Computed values

Crystal; Symmetry; System; Theory; Remark; Result
LaRh₂ZnIn₂; Cccm; -; r²SCAN; -; highest Gamma-point phonon wavenumber of the calculated cell 243.9 cm-1
Ga2Se3; Cm; -; PET-MAD-S 1.6 (machine-learned potential); -; highest Gamma-point phonon wavenumber of the calculated cell 297.7 cm-1
Cd2Si2AsSb3; C2; -; LDA; -; highest Gamma-point phonon wavenumber of the calculated cell 356.6 cm-1
LiAg3TiS4; P-43m; -; GGA-PBEsol; -; "highest Gamma-point phonon wavenumber of the calculated cell 367.7 cm-1; isotropic Poisson ratio (VRH) 0.334; longitudinal wave velocity of the polycrystalline aggregate 3.727 km/s; isotropic aggregate VS 1.862 km/s; ΘD (elastic) 221.9 K"
Ba3MgGe2; Pn-3m; -; PET-OMAD-S (machine-learned potential); -; highest Gamma-point phonon wavenumber of the calculated cell 137.4 cm-1
Fr₂Na₃I₃Cl₂; Cm; -; PET-MAD-S 1.6 (machine-learned potential); -; "highest Gamma-point phonon wavenumber of the calculated cell 201.3 cm-1; E_mix (ref. Fr₂Na₃I₅ and Fr₂Na₃Cl₅, both C2/m) 16.05 meV per atom"
ordered Si₀.₆₂₅Ge₀.₃₇₅; Cm; -; r²SCAN; -; "highest Gamma-point phonon wavenumber of the calculated cell 482.2 cm-1; mixing energy relative to Si and Ge in the P63/mmc structure 10.54 meV per atom"
CdGaPSe; R3m; -; GGA-PBEsol; -; highest Gamma-point phonon wavenumber of the calculated cell 342.0 cm-1
titanium(III) sulfide; Immm; -; SevenNet-l3i5 (machine-learned potential); -; highest Gamma-point phonon wavenumber of the calculated cell 343.2 cm-1
tin arsenide; C2/m; -; MACE-MPA-0+D3(BJ) (machine-learned potential); -; highest Gamma-point phonon wavenumber of the calculated cell 211.7 cm-1
ordered WSe₁.₅Te₀.₅; Cm; -; rVV10; doubtful: it relaxed to a cell whose proportions differ from the given one's by over 8%; highest Gamma-point phonon wavenumber of the calculated cell 274.0 cm-1
V₄AlZn₅; P1; -; r²SCAN; doubtful: the cells may differ in a second way, such as a distortion that only some of them made, so their differences needn't come from the stated change; highest Gamma-point phonon wavenumber of the calculated cell 344.8 cm-1
CaFeOS; P21; -2.4% biaxial strain in the (100) plane; PET-OMat-S+D3(BJ) (machine-learned potential); -; "highest Gamma-point phonon wavenumber of the calculated cell 559.1 cm-1; strain energy 8.741 meV per atom; average in-plane stress (σxx + σyy)/2 (tensile > 0) -3.343 GPa"
ordered Ga₀.₂₅Sc₀.₇₅N; C2/m; -; MACE-MPA-0 (machine-learned potential); -; highest Gamma-point phonon wavenumber of the calculated cell 617.1 cm-1
AgHg₂BSe₂S₂; Pmn2₁; -; HSE; -; "highest Gamma-point phonon wavenumber of the calculated cell 669.0 cm-1; E_mix (ref. AgHg₂BS₄ and AgHg₂BSe₄, both Pmn21) -5.855 meV per atom"
Th₂SiGeSe₂; Immm; -; MACE-MPA-0 (machine-learned potential); -; highest Gamma-point phonon wavenumber of the calculated cell 247.7 cm-1